Computed values

NaY2PaSe6 (space group R3, rhombohedral)
functional: r2SCAN+rVV10
mean atoms-in-molecules (AIM) basin volume for Na: 9.7 Å3
mean atoms-in-molecules (AIM) basin volume for Y: 15.6 Å3
mean atoms-in-molecules (AIM) basin volume for Pa: 20.0 Å3
mean atoms-in-molecules (AIM) basin volume for Se: 37.7 Å3

Rb2NaLiS2 (space group Ibam, orthorhombic)
functional: r2SCAN+rVV10
mean atoms-in-molecules (AIM) basin volume for Rb: 28.7 Å3
mean atoms-in-molecules (AIM) basin volume for Na: 9.1 Å3
mean atoms-in-molecules (AIM) basin volume for Li: 3.9 Å3
mean atoms-in-molecules (AIM) basin volume for S: 40.3 Å3

Ti6CO2N3 (space group C2/m, monoclinic)
functional: r²SCAN
mean atoms-in-molecules (AIM) basin volume for Ti: 8.0 Å3
mean atoms-in-molecules (AIM) basin volume for C: 12.5 Å3
mean atoms-in-molecules (AIM) basin volume for O: 11.1 Å3
mean atoms-in-molecules (AIM) basin volume for N: 11.2 Å3

Mg3FeRh4 (space group Pmmm, orthorhombic)
functional: r²SCAN
mean atoms-in-molecules (AIM) basin volume for Mg: 5.0 Å3
mean atoms-in-molecules (AIM) basin volume for Fe: 10.9 Å3
mean atoms-in-molecules (AIM) basin volume for Rh: 22.2 Å3

GdTiO3Cl (space group C2/m, monoclinic)
functional: r²SCAN
mean atoms-in-molecules (AIM) basin volume for Gd: 15.1 Å3
mean atoms-in-molecules (AIM) basin volume for Ti: 7.0 Å3
mean atoms-in-molecules (AIM) basin volume for O: 13.8 Å3
mean atoms-in-molecules (AIM) basin volume for Cl: 27.9 Å3

LaMg6Si2 (space group P4/mmm, tetragonal)
functional: r²SCAN
mean atoms-in-molecules (AIM) basin volume for La: 24.4 Å3
mean atoms-in-molecules (AIM) basin volume for Mg: 16.6 Å3
mean atoms-in-molecules (AIM) basin volume for Si: 36.9 Å3

Sc2Rh3Ga2 (space group C2/m, monoclinic)
functional: r²SCAN
mean atoms-in-molecules (AIM) basin volume for Sc: 10.2 Å3
mean atoms-in-molecules (AIM) basin volume for Rh: 20.8 Å3
mean atoms-in-molecules (AIM) basin volume for Ga: 14.9 Å3

Y4RhSe3 (space group Cmmm, orthorhombic)
functional: r²SCAN
mean atoms-in-molecules (AIM) basin volume for Y: 16.0 Å3
mean atoms-in-molecules (AIM) basin volume for Rh: 33.3 Å3
mean atoms-in-molecules (AIM) basin volume for Se: 32.4 Å3

ScZr14Ti (space group Amm2, orthorhombic)
functional: r²SCAN
mean atoms-in-molecules (AIM) basin volume for Sc: 13.5 Å3
mean atoms-in-molecules (AIM) basin volume for Zr: 23.8 Å3
mean atoms-in-molecules (AIM) basin volume for Ti: 22.5 Å3

Ba2Zn3 (space group Immm, orthorhombic)
functional: r²SCAN
mean atoms-in-molecules (AIM) basin volume for Ba: 32.6 Å3
mean atoms-in-molecules (AIM) basin volume for Zn: 27.9 Å3

CoMnFe(PO4)3 (space group Pm, monoclinic)
functional: r2SCAN+U
mean atoms-in-molecules (AIM) basin volume for Co: 8.1 Å3
mean atoms-in-molecules (AIM) basin volume for Mn: 8.3 Å3
mean atoms-in-molecules (AIM) basin volume for Fe: 7.9 Å3
mean atoms-in-molecules (AIM) basin volume for P: 2.7 Å3
mean atoms-in-molecules (AIM) basin volume for O: 14.3 Å3

Rb3VS4 (space group Pnma, orthorhombic)
functional: r2SCAN+rVV10
mean atoms-in-molecules (AIM) basin volume for Rb: 27.9 Å3
mean atoms-in-molecules (AIM) basin volume for V: 9.7 Å3
mean atoms-in-molecules (AIM) basin volume for S: 36.1 Å3

NaSbCl2F4 (space group P42/m)
functional: r²SCAN
mean atoms-in-molecules (AIM) basin volume for Na: 9.2 Å3
mean atoms-in-molecules (AIM) basin volume for Sb: 9.4 Å3
mean atoms-in-molecules (AIM) basin volume for Cl: 32.6 Å3
mean atoms-in-molecules (AIM) basin volume for F: 17.1 Å3

PdAg4 (space group C2/m, monoclinic)
functional: r²SCAN
mean atoms-in-molecules (AIM) basin volume for Pd: 17.5 Å3
mean atoms-in-molecules (AIM) basin volume for Ag: 16.7 Å3

Pt14AgSb (space group Cmmm)
functional: r²SCAN
mean atoms-in-molecules (AIM) basin volume for Pt: 16.1 Å3
mean atoms-in-molecules (AIM) basin volume for Ag: 13.7 Å3
mean atoms-in-molecules (AIM) basin volume for Sb: 14.9 Å3

Ru2Zn6Ge (space group C2/m)
functional: r²SCAN
mean atoms-in-molecules (AIM) basin volume for Ru: 17.2 Å3
mean atoms-in-molecules (AIM) basin volume for Zn: 12.8 Å3
mean atoms-in-molecules (AIM) basin volume for Ge: 13.4 Å3

indium monobismuthide (space group P63/m, hexagonal)
functional: r2SCAN+rVV10
mean atoms-in-molecules (AIM) basin volume for In: 26.8 Å3
mean atoms-in-molecules (AIM) basin volume for Bi: 36.1 Å3

Li2Ta2O3F6 (space group P3121)
functional: r²SCAN
mean atoms-in-molecules (AIM) basin volume for Li: 3.1 Å3
mean atoms-in-molecules (AIM) basin volume for Ta: 9.0 Å3
mean atoms-in-molecules (AIM) basin volume for O: 16.8 Å3
mean atoms-in-molecules (AIM) basin volume for F: 16.2 Å3

skutterudite SrRu4Sb12
functional: r²SCAN
mean atoms-in-molecules (AIM) basin volume for Sr: 19.7 Å3
mean atoms-in-molecules (AIM) basin volume for Ru: 19.7 Å3
mean atoms-in-molecules (AIM) basin volume for Sb: 25.9 Å3

K2NaNpF6 (space group P21/c, monoclinic)
functional: r2SCAN+U
mean atoms-in-molecules (AIM) basin volume for K: 19.7 Å3
mean atoms-in-molecules (AIM) basin volume for Na: 8.2 Å3
mean atoms-in-molecules (AIM) basin volume for Np: 19.5 Å3
mean atoms-in-molecules (AIM) basin volume for F: 17.9 Å3

C12N2Br2F8 (space group P21/c)
functional: r2SCAN+rVV10
mean atoms-in-molecules (AIM) basin volume for C: 8.2 Å3
mean atoms-in-molecules (AIM) basin volume for N: 12.8 Å3
mean atoms-in-molecules (AIM) basin volume for Br: 33.5 Å3
mean atoms-in-molecules (AIM) basin volume for F: 14.4 Å3

BiCuS2 (space group Pm, monoclinic)
functional: r²SCAN
mean atoms-in-molecules (AIM) basin volume for Bi: 24.6 Å3
mean atoms-in-molecules (AIM) basin volume for Cu: 14.0 Å3
mean atoms-in-molecules (AIM) basin volume for S: 25.4 Å3

BaNi2Ge (space group R-3m, rhombohedral)
functional: r²SCAN
mean atoms-in-molecules (AIM) basin volume for Ba: 28.2 Å3
mean atoms-in-molecules (AIM) basin volume for Ni: 16.3 Å3
mean atoms-in-molecules (AIM) basin volume for Ge: 21.1 Å3

TiPd2Au6 (space group C2/m, monoclinic)
functional: r²SCAN
mean atoms-in-molecules (AIM) basin volume for Ti: 9.7 Å3
mean atoms-in-molecules (AIM) basin volume for Pd: 16.0 Å3
mean atoms-in-molecules (AIM) basin volume for Au: 18.0 Å3

CaIn6Bi (space group Cmmm)
functional: r²SCAN
mean atoms-in-molecules (AIM) basin volume for Ca: 15.4 Å3
mean atoms-in-molecules (AIM) basin volume for In: 28.6 Å3
mean atoms-in-molecules (AIM) basin volume for Bi: 33.4 Å3

CeReH9 (space group P63/mmc)
functional: r²SCAN
mean atoms-in-molecules (AIM) basin volume for Ce: 20.5 Å3
mean atoms-in-molecules (AIM) basin volume for Re: 13.4 Å3
mean atoms-in-molecules (AIM) basin volume for H: 6.6 Å3

BaCa2MoN4 (space group Pbca)
functional: r²SCAN
mean atoms-in-molecules (AIM) basin volume for Ba: 25.8 Å3
mean atoms-in-molecules (AIM) basin volume for Ca: 13.1 Å3
mean atoms-in-molecules (AIM) basin volume for Mo: 11.6 Å3
mean atoms-in-molecules (AIM) basin volume for N: 18.7 Å3

Ta4Nb3Pd (space group P4/mmm)
functional: r²SCAN
mean atoms-in-molecules (AIM) basin volume for Ta: 17.8 Å3
mean atoms-in-molecules (AIM) basin volume for Nb: 16.8 Å3
mean atoms-in-molecules (AIM) basin volume for Pd: 19.4 Å3

Ni3RhGa4 (space group I4/mmm, tetragonal)
functional: r²SCAN
mean atoms-in-molecules (AIM) basin volume for Ni: 12.1 Å3
mean atoms-in-molecules (AIM) basin volume for Rh: 16.4 Å3
mean atoms-in-molecules (AIM) basin volume for Ga: 11.7 Å3

PtVO4 (space group I41md, tetragonal)
functional: r²SCAN
mean atoms-in-molecules (AIM) basin volume for Pt: 12.2 Å3
mean atoms-in-molecules (AIM) basin volume for V: 7.0 Å3
mean atoms-in-molecules (AIM) basin volume for O: 10.7 Å3

C6H12BO4N2Br (space group P1)
functional: r2SCAN+rVV10
mean atoms-in-molecules (AIM) basin volume for C: 7.3 Å3
mean atoms-in-molecules (AIM) basin volume for H: 5.5 Å3
mean atoms-in-molecules (AIM) basin volume for B: 1.2 Å3
mean atoms-in-molecules (AIM) basin volume for O: 15.3 Å3
mean atoms-in-molecules (AIM) basin volume for N: 17.5 Å3
mean atoms-in-molecules (AIM) basin volume for Br: 44.3 Å3

Sr2CoZnN (space group P4/mmm)
functional: r²SCAN
mean atoms-in-molecules (AIM) basin volume for Sr: 19.5 Å3
mean atoms-in-molecules (AIM) basin volume for Co: 20.2 Å3
mean atoms-in-molecules (AIM) basin volume for Zn: 31.9 Å3
mean atoms-in-molecules (AIM) basin volume for N: 14.8 Å3